Calculated properties

When amorphous Si85B15 oxynitride with 85% N is calculated with r²SCAN with HSE06's shift (remark: a learned potential made the glass), the computed optical band gap Eg from the Tauc plot is 4.46 eV and the RI at 633 nm is 1.963. When a-Al-B-O (cation ratio Al:B = 63:37) is calculated with r²SCAN with HSE06's shift (remark: a learned potential made the glass), the computed optical band gap Eg from the Tauc plot is 6.31 eV and the RI at 633 nm is 1.616. We ran r2SCAN on amorphous aluminum silicon hafnium oxide (Al0.55Si0.28Hf0.17O1.725) (remark: a learned potential made the glass) and found that its low-frequency dielectric constant is 8.16. When amorphous aluminum silicon boron oxide (Al0.5Si0.34B0.16O1.67) is calculated with r2SCAN (remark: a learned potential made the glass), the low-frequency dielectric constant is 6.07. We ran r²SCAN+rVV10 on amorphous Si68Ca32 oxynitride with 37% N (remark: a learned potential made the glass) and found that its gravimetric density is 2.825 g/cm3, its modulus of elasticity in tension is 108 GPa, its average cation coordination number is 4.59, its mean bond length ⟨d⟩ is 1.985 Å and its formation energy E_f is -2.40 eV/atom. When amorphous Si58Ca42 oxynitride with 18% N is calculated with r²SCAN+rVV10 (remark: a learned potential made the glass), the gravimetric density is 2.824 g/cm3, the modulus of elasticity in tension is 89.3 GPa, the average cation coordination number is 4.87, the mean bond length ⟨d⟩ is 2.050 Å and the formation energy E_f is -2.82 eV/atom. We ran r²SCAN+rVV10 on amorphous silicon germanium zinc oxide (Si0.73Ge0.22Zn0.05O1.95) (remark: a learned potential made the glass) and found that its gravimetric density is 2.723 g/cm3, its modulus of elasticity in tension is 63.4 GPa, its average cation coordination number is 3.98, its mean bond length ⟨d⟩ is 1.662 Å and its formation energy E_f is -2.63 eV/atom. We ran r²SCAN+rVV10 on a-S-Se-Sb (37 at.% Se and 23 at.% Sb, balance S) (remark: a learned potential made the glass) and found that its gravimetric density is 4.052 g/cm3, its modulus of elasticity in tension is 15.9 GPa, its mean bond length ⟨d⟩ is 2.440 Å and its formation energy E_f is -0.0433 eV/atom. We ran r²SCAN+rVV10 on amorphous aluminum tin indium gallium oxide (Al0.31Sn0.3In0.24Ga0.15O1.65) (remark: a learned potential made the glass) and found that its gravimetric density is 5.579 g/cm3, its modulus of elasticity in tension is 123 GPa, its average cation coordination number is 5.21, its mean bond length ⟨d⟩ is 1.992 Å and its formation energy E_f is -2.22 eV/atom. When a-As-Se-Sb (36 at.% Se and 14 at.% Sb, balance As) is calculated with r²SCAN+rVV10 (remark: a learned potential made the glass), the gravimetric density is 4.827 g/cm3, the modulus of elasticity in tension is 18.6 GPa, the average number of nearest neighbors per atom is 2.66, the mean bond length ⟨d⟩ is 2.522 Å and the formation energy E_f is -0.00306 eV/atom. When amorphous Ge24Se54Te22 is calculated with r²SCAN with HSE06's shift (remark: a learned potential made the glass), the RI at 1550 nm is 2.842. When amorphous Ge22Si11S44.9Te22.1 is calculated with HSE06 (remark: a learned potential made the glass), the computed energy gap excluding band tails is 2.10 eV. We ran r²SCAN with HSE06's shift on a-IWO (In:W = 87:13) (remark: a learned potential made the glass) and found that its computed optical band gap Eg from the Tauc plot is 2.92 eV and its RI at 633 nm is 2.129. When a-Ge-Te-Si (36 at.% Te and 17 at.% Si, balance Ge) is calculated with r2SCAN (remark: a learned potential made the glass), the low-frequency dielectric constant is 23.5. We ran r2SCAN on amorphous In50Zr26Sn24 oxide (remark: a learned potential made the glass) and found that its low-frequency dielectric constant is 16.0. We ran r²SCAN with HSE06's shift on amorphous Ge19Se72S9 (remark: a learned potential made the glass) and found that its RI at 1550 nm is 2.423.